{"formula": "amorphous SiO2 with a surface OH density of 4.1 nm⁻²", "case": "band of the symmetric C-H stretch of CH3 bonded to C (mixed with the antisymmetric C-H stretch of CH3 bonded to N; one mode per cell) at the reacting site after the step O-H* + (O)2Hf(NEtMe)2* → (O)3Hf(NEtMe)* + HNEtMe (earlier: Hf(NEtMe)4 binds at O-H and loses NEtMe as HNEtMe, then the grafted group loses NEtMe as HNEtMe to another O-H), 1.5 nm² cell", "xc": "GGA-PBEsol", "remark": "such values missed their lab check in r2SCAN+rVV10; one small patch, and a learned potential made the glass; the product may have lower forms", "harmonic wavenumber [cm-1]": 2951}
{"formula": "bare Ru(0001)", "case": "band of the C-H stretch of CH3 bonded to N (mixed with the antisymmetric C-H stretch of CH3 bonded to N; the 3rd highest in wavenumber of 7 such; one mode per cell) at the reacting site after the step Ta(NMe2)5 → Ta(NMe2)4* + NMe2*, 1.0 nm² cell", "xc": "rev-vdW-DF2", "remark": "such values missed their lab check in r2SCAN+rVV10; the product may have lower forms", "harmonic wavenumber [cm-1]": 2933}
{"formula": "(0001) surface of β-Si3N4 bearing 6.0 NH2 and 6.0 NH per square nanometer", "case": "band of the antisymmetric N-H stretch of weakly hydrogen-bonded NH2 bonded to Hf and Si (one mode per cell) at the reacting site after the step N-H* + HfBr4 → N-HfBr3* + HBr, 1.5 nm² cell", "xc": "GGA-PBEsol", "remark": "such values missed their lab check in r2SCAN+rVV10; the product may have lower forms", "harmonic wavenumber [cm-1]": 3409}
{"formula": "amorphous InGaZnO4 with 6.9 OH per nm²", "case": "band of the skeletal bend at N bonded to two C and Si (mixed with the skeletal bend at Si bonded to two C, N and O; one mode per cell) at the reacting site before the step O-H* + O-SiMe2(NMe2)* → (O)2SiMe2* + HNMe2 (earlier: SiMe2(NMe2)2 binds at O-H and loses NMe2 as HNMe2), 1.2 nm² cell", "xc": "rev-vdW-DF2", "remark": "such values missed their lab check in r2SCAN+rVV10; one small patch, and a learned potential made the glass", "harmonic wavenumber [cm-1]": 380}
{"formula": "cubic Y2O3", "sg": "Ia-3, No. 206", "case": "hydrogen–germanium complex (H_i–Ge_Y), charge 0, C1 symmetry, local vibrational mode: the highest of 3, mainly a stretch of O-H", "xc": "r²SCAN", "remark": "rough, as the stretch pulls hard on its neighbours", "harmonic wavenumber [cm-1]": 2945, "harmonic wavenumber (D in place of the defect's H) [cm-1]": 2144, "harmonic wavenumber (¹⁸O in place of ¹⁶O at an O 1.00 Å from the defect's H) [cm-1]": 2936}
{"formula": "alpha-GaN", "case": "manganese–lithium complex (Mn_Ga–Li_Ga), charge 0, Cs symmetry, local vibrational mode: the 2nd highest of 7, mostly of atoms other than the defect's Li", "xc": "HSE06 at r2SCAN's lattice", "remark": "may lie within the host's longitudinal optical band", "harmonic wavenumber [cm-1]": 757}
{"formula": "zinc-blende GaAs", "case": "silicon–nitrogen complex (Si_Ga–N_As), charge -1, Cs symmetry, local vibrational mode: the 5th highest of 5", "xc": "r²SCAN", "remark": "may lie within the host's longitudinal optical band", "harmonic wavenumber [cm-1]": 289}
{"formula": "2H-AlN", "case": "calcium–boron complex (Ca_Al–B_Al), charge -1, Cs symmetry, local vibrational mode: the 3rd highest of 3, mostly of atoms other than the defect's B, in a phonon gap", "xc": "HSE06 at r2SCAN's lattice", "remark": "its lab check passed, but had no case like this", "harmonic wavenumber [cm-1]": 605}
{"formula": "Rh(111) with no preadsorbed species", "case": "band of the antisymmetric Mo-O stretch of O bonded to Mo and Rh (one mode per cell) at the reacting site before the step MoO2Cl* → MoO2* + Cl* (earlier: MoO2Cl2 dissociates at its bond to Cl), 1.0 nm² cell", "xc": "rev-vdW-DF2", "remark": "such values missed their lab check in r2SCAN+rVV10", "harmonic wavenumber [cm-1]": 773}
{"formula": "Mo(110) with no preadsorbed species", "case": "loss peak (mostly the umbrella of CH3 bonded to N) in the infrared difference spectrum (after less before, reacting groups only, field normal to the surface, 20 cm-1 line width) of the step NMe2* → NMe* + CH3* (earlier: NMe2 is adsorbed alone), 1.1 nm² cell", "xc": "r2SCAN+rVV10", "remark": "such values missed their lab check in r2SCAN+rVV10; the product may have lower forms", "harmonic wavenumber [cm-1]": 1449}
{"formula": "Si(100)-(2×1)-H phase with all dimers doubly occupied as H–Si–Si–H", "case": "band of the symmetric N-C stretch of CH2 bonded to C and N (mixed with the C-C stretch of CH3 bonded to C; rock of CH3 bonded to C; the higher in wavenumber of 2 such; one mode per cell) at the reacting site after the step Si-H* + Hf(NEt2)4 → Si-Hf(NEt2)3* + HNEt2, 1.2 nm² cell", "xc": "GGA-PBEsol", "remark": "the product may have lower forms", "harmonic wavenumber [cm-1]": 866}
{"formula": "diamond-cubic Ge", "sg": "Fd-3m", "case": "B on Ge's site next to interstitial Li, at the measured lattice, charge 0, C3v symmetry, local vibrational mode: the 3rd highest of 4, 2-fold degenerate", "xc": "RPBE", "remark": "may depend on the cell's size and k-points", "harmonic wavenumber [cm-1]": 390}